At the r2SCAN on r2SCAN+rVV10 geometries level, a freestanding ZrO2 membrane with (-111) faces and 6 cation layers, derived from the monoclinic P21/c polymorph (bare, doped with 2 Nd for Zr and 1 O vacancy per 44 Å² cell, dopants in the outermost cation layer) (remark: the same calculation in r2SCAN+rVV10 missed its lab check) shows an E_seg relative to the middle of the film (negative means favorable) of -1.194 eV per Nd.